DFT results

thorium nitride iodide [P4/nmm] | an optimally tuned hybrid with spin-orbit coupling | calculated energy band gap 3.54 eV